DFT results

The (110) surface of palladium zinc antimonide (Pd8Zn2Sb) in C2/m, No. 12 (d_slab = 7.7 Å) was studied in r2SCAN+SOC (remark: doubtful: it includes the strain energy of another functional's geometry), where its surface energy equals 1.53 J/m2.
Within PBEsol, the (010) surface of La-Ag-In compound La3Ag3In in P-1, No. 2 (d_slab = 11.2 Å) is found to have a surface energy of 0.80 J/m2.
Within r2SCAN, the (100) surface of Nb-Al compound Nb3Al8 in C2/m, No. 12 (d_slab = 9.2 Å) is found to have a surface energy of 2.02 J/m2.
Within r2SCAN, the (010) surface of Ba-Cu-Ga compound BaCu2Ga5 in Immm, No. 71 (d_slab = 7.1 Å) is found to have a surface energy of 0.96 J/m2.
Within PBEsol, a (010)-oriented GaIn4As3Sb2 surface in Cm, No. 8 (d_slab = 8.7 Å) is found to have a surface energy of 0.46 J/m2.
a (110)-oriented ordered Mg0.2Zn0.8Pt surface in P4/mmm, No. 123 (d_slab = 8.1 Å) was studied in HSE06 (remark: doubtful: it includes the strain energy of another functional's geometry), where its surface energy equals 1.68 J/m2.
Within r2SCAN, the (100) surface of La4Pd2Ag5 in P2/m (22.1 Å film) is found to have a surface energy of 0.88 J/m2.
Within HISS, a (010)-oriented AlGaS2Se surface in Cm, No. 8 (d_slab = 7.5 Å) (remark: doubtful: it includes the strain energy of another functional's geometry) is found to have a surface energy of 0.39 J/m2.
The (110) surface of Mo-Co-Al compound MoCo2Al in P4/mmm, No. 123 (d_slab = 3.8 Å) was studied in EAM (force field), where its surface energy equals 1.75 J/m2.
Within r2SCAN+rVV10, the (10-10) surface of tin nickel fluoride (Sn2NiF6) in P-3, No. 147 (d_slab = 10.1 Å) (remark: doubtful: it includes the strain energy of another functional's geometry) is found to have a surface energy of 0.39 J/m2.
The (11-20) surface of scandium nitride (Sc2N) in P63mc, No. 186 (d_slab = 8.0 Å) was studied in PBEsol (remark: doubtful: the cells may differ in a second way, such as a distortion that only some of them made, so their differences needn't come from the stated change), where its surface energy equals 1.76 J/m2.
The (010) surface of MnCO3 in P2/c (14.3 Å film) was studied in r2SCAN (remark: not the ground state), where its surface energy equals 0.85 J/m2.